DFT results

formula; symmetry; system; theory; remark; result
ZrPtSi; P-62m; -; PET-MAD-S 1.6+D3(BJ) (machine-learned potential); -; heat of formation -1.19 eV/atom
alpha-Cu3V2O8; P-1; (001) surface, 12.1 Å film; DFT-PBEsol; -; "density of states N(E) averaged over approximately E_F ± 0.2 eV 0.387 states/eV per atom; degree of spin polarisation around E_F -72.79 %; largest on-site spin moment 0.477 μB"
AlCo2Ti; -; slab model of the (100) surface, thickness t ≈ 9 Å (ordered-cell indices); hybrid DFT (HSE06); doubtful: the cells may be in different spin or electronic states, so their differences needn't come from the stated change; work function φ 4.44 eV
InAg7; Fm-3m; Cd_In defect, 1 in every 4 substituted; DFT (r2SCAN); doubtful; ΔE_sub 0.02 eV
ZnPtRhTi; I-4m2; Mn_Rh defect, x_Mn = 12.5%; hybrid DFT (HSE06); -; "density of states N(E) averaged over approximately E_F ± 0.4 eV 0.304 states/eV per atom; degree of spin polarisation around E_F 3.40 %; total spin moment m_s of the cell 3.018 μB; largest on-site spin moment 4.167 μB"
Zn2AgY3Mg3; P-62m; (10-10) surface plane, slab thickness = 6.5 Å; DFT (r2SCAN); -; surface energy 1.30 J/m^2
ZnPbTe2; R3m; nanosheet, number of layers: 2; HSE06+D3; -; theoretical minimum direct band gap 1.667 eV
Pd8SeS; P-4; -; DFT (r2SCAN); -; theoretical energy gap 0.00 eV
Mo2Al; P-3m1; (10-11) surface, 11.0 Å film; r²SCAN+SOC; -; work function φ 3.89 eV
RuYSi; P4/nmm; -; PET-OMAD-S (machine-learned potential); -; volume 18.7 Å^3/atom
Y4SiPTe2; P2/m; -; DFT (LDA); -; density of states N(E) averaged over approximately E_F ± 0.4 eV 0.289 states/eV per atom
InY3O; P63/mmc; H_i^0 defect, periodic cell with 30 atoms; DFT (r2SCAN); -; maximum displacement of a host atom from its unrelaxed position 0.107 Å
SnHgS; P21/m; (010) surface plane, slab thickness = 6.0 Å; HSEsol; -; theoretical minimum direct band gap 1.428 eV
Ag5Au2Pd; Pbam; Vac_Au^0 defect, periodic cell with 32 atoms; DFT (r2SCAN); -; density of states N(E) averaged over approximately E_F ± 0.4 eV 0.274 states/eV per atom
SbS; P-3m1; Te substituting for Sb (site 2 of 3), 1 in 18; DFT (LDA); doubtful: it includes the strain energy of another functional's geometry; ΔE_sub 1.45 eV
Al9NbTa2; I4/mmm; Fe_Al defect (site 4 of 4), 1 in every 36 substituted; DFT (r2SCAN); -; "lattice parameter a 3.837 Å; cell length c 25.54 Å; mean dopant–neighbour distance over the 12 closest atoms 2.804 Å; relative variation of the volume per atom -0.071 %"
Sn2GeSi; P-3m1; Ge_Sn^0 defect (next to 1 Ge and 3 Sn), periodic cell with 32 atoms; DFT (r2SCAN); -; "average outward movement of the atoms coordinating the defect site -0.125 Å; maximum displacement of a host atom from its unrelaxed position 0.155 Å"
discandium carbide; P-3m1; (10-10) surface plane, slab thickness = 14.2 Å; hybrid DFT (HSE06); -; theoretical energy gap 0.00 eV
MnFeAs; F-43m; Mo substituting for Mn, 1 in 8; DFT-PBEsol; -; "density of states N(E) averaged over approximately E_F ± 0.4 eV 0.604 states/eV per atom; degree of spin polarisation around E_F 93.66 %; total spin moment m_s of the cell 15 μB; largest on-site spin moment 2.513 μB"
ScGa4AlN6; P3m1; neutral N vacancy (site 4 of 6), 36-atom cell; hybrid DFT (HSE06); -; "average outward movement of the atoms coordinating the defect site -0.099 Å; maximum displacement of a host atom from its unrelaxed position 0.151 Å"
FeBi2F8; C2/m; (010) surface, 3.7 Å film; r²SCAN+rVV10; -; net magnetization 0.36 μB per atom
PdCaO3; P6322; -; TASK; -; "theoretical largest eigenvalue gap in the neighborhood of the Fermi level 2.074 eV; theoretical electronic gap between occupied and empty levels 2.074 eV"
Zn4Au4Sr5BaAs8; C2/m; -; DFT-PBEsol; -; ΔE_mix vs. P-3m1 Ba3Au2Zn2As4 and P-3m1 Sr3Au2Zn2As4 2.923 meV per atom
PtCuSrGe2; I-4m2; -; DFT-PBEsol; -; density of states N(E) averaged over approximately E_F ± 0.2 eV 0.485 states/eV per atom
GaInAs2; R3; -; hybrid DFT (HSE06); -; theoretical electronic gap between occupied and empty levels 0.133 eV
HgCd4S4Se; Imm2; (010) surface plane, slab thickness = 6.3 Å; r²SCAN+SOC; doubtful: it includes the strain energy of another functional's geometry; surface energy 0.43 J/m^2
MnPd4Zn3; Pmmm; -; DFT (r2SCAN); -; K_0 155 GPa
MoNbS3Se; Cm; nanosheet, number of layers: 2; HSE06+D3(BJ); doubtful: the run may have ended in a false, metastable or unconverged electronic or spin state; net magnetization 0.01 μB per atom
Ag3La5; P4/mmm; (110) surface plane, slab thickness = 8.0 Å; DFT (r2SCAN); -; density of states N(E) averaged over approximately E_F ± 0.2 eV 1.009 states/eV per atom
Ir2Ti; Pnma; -; DFT-PBEsol; -; heat of formation -0.74 eV/atom
Ni2PO5; Fddd; S_P defect, 1 in every 4 substituted; PBEsol+DMFT; -; "largest paramagnetic-state d-shell local moment at long times 1.601 μB; largest equal-time local magnetic moment of any d shell 1.754 μB"
SnTiS3Se; Imm2; Sb_Se defect, 1 in every 6 substituted; HISS; -; density of states N(E) averaged over approximately E_F ± 0.4 eV 0.126 states/eV per atom